compound & space group & functional & result \\
\hline
Al$_{2}$CoMnRh$_{2}$Ti$_{2}$ & P$\bar{4}$m2, No. 115 & PET-OMat-S (machine-learned potential) & shear modulus (Hill average) 91.16 GPa; Young's modulus (Hill average) 233.9 GPa; elastic constant C11 304.8 GPa; elastic constant C12 109.6 GPa; elastic constant C13 124.9 GPa; elastic constant C33 289.2 GPa \\
CoAu2CuSn4 & P3m1 & PET-OMat-S (machine-learned potential) & shear modulus (Hill average) 24.44 GPa; Young's modulus (Hill average) 66.76 GPa; elastic constant C11 105.0 GPa; elastic constant C12 74.32 GPa; elastic constant C13 62.91 GPa; elastic constant C33 138.7 GPa \\
In3Ga3AsN5 & Pm & PET-MAD-S 1.6 (machine-learned potential) & shear modulus (Hill average) 45.54 GPa; Young's modulus (Hill average) 121.2 GPa; Poisson's ratio (Hill average) 0.331; longitudinal speed of sound in a polycrystal 5.387 km/s; transverse speed of sound in a polycrystal 2.707 km/s; elastic Debye temperature 362.1 K \\
Ca$_{3}$GeO$_{5}$ & P$\bar{4}$3m, No. 215 & MACE-MPA-0 (machine-learned potential) & shear modulus (Hill average) 23.41 GPa; Young's modulus (Hill average) 64.94 GPa; elastic constant C11 121.3 GPa; elastic constant C12 83.44 GPa; elastic constant C44 26.96 GPa; Poisson's ratio (Hill average) 0.387 \\
ordered Rb$_{0.5}$K$_{0.5}$GeH$_{3}$ & Pm, No. 6 & PBEsol & shear modulus (Hill average) 7.62 GPa; Young's modulus (Hill average) 19.08 GPa; Poisson's ratio (Hill average) 0.252; longitudinal speed of sound in a polycrystal 2.916 km/s; transverse speed of sound in a polycrystal 1.680 km/s \\
CuPt4Ag3 & P3m1 & MACE-MPA-0 (machine-learned potential) & shear modulus (Hill average) 41.23 GPa; Young's modulus (Hill average) 113.3 GPa; elastic constant C11 229.3 GPa; elastic constant C12 134.5 GPa; elastic constant C13 97.60 GPa; elastic constant C33 232.1 GPa \\
As$_{4}$B$_{3}$Ga$_{3}$P$_{2}$ & P3m1, No. 156 & PET-MAD-S 1.6 (machine-learned potential) & shear modulus (Hill average) 70.71 GPa; Young's modulus (Hill average) 170.6 GPa; elastic constant C11 186.0 GPa; elastic constant C12 48.55 GPa; elastic constant C13 36.23 GPa; elastic constant C33 264.2 GPa \\
IrO$_{12}$Y$_{6}$ & R$\bar{3}$, No. 148 & MACE-MPA-0 (machine-learned potential) & shear modulus (Hill average) 60.52 GPa; Young's modulus (Hill average) 158.9 GPa; elastic constant C11 218.2 GPa; elastic constant C12 113.8 GPa; elastic constant C13 93.27 GPa; elastic constant C33 235.8 GPa \\
Na$_{3}$Se$_{4}$Ta & I$\bar{4}$2m, No. 121 & MACE-MPA-0 (machine-learned potential) & shear modulus (Hill average) 5.15 GPa; Young's modulus (Hill average) 14.34 GPa; elastic constant C11 28.83 GPa; elastic constant C12 19.79 GPa; elastic constant C13 19.44 GPa; elastic constant C33 25.54 GPa \\
MoZn4Cd2 & I4/mmm & PBEsol & shear modulus (Hill average) 47.17 GPa; Young's modulus (Hill average) 122.2 GPa; elastic constant C11 178.0 GPa; elastic constant C12 40.02 GPa; elastic constant C13 81.22 GPa; elastic constant C33 135.8 GPa \\
BaLuTe2F & P4/mmm & LDA & shear modulus (Hill average) 32.67 GPa; Young's modulus (Hill average) 82.48 GPa; elastic constant C11 122.4 GPa; elastic constant C12 26.77 GPa; elastic constant C13 15.91 GPa \\
PbSn$_{2}$Te$_{4}$Zn & P2/m, No. 10 & PET-OMat-S (machine-learned potential) & shear modulus (Hill average) 16.50 GPa; Young's modulus (Hill average) 43.38 GPa; Poisson's ratio (Hill average) 0.315; longitudinal speed of sound in a polycrystal 3.005 km/s; transverse speed of sound in a polycrystal 1.562 km/s; elastic Debye temperature 165.1 K \\